According to r2SCAN+D3(BJ), MgSn3O4 in C2/m has a formation enthalpy of -1.67 eV per atom.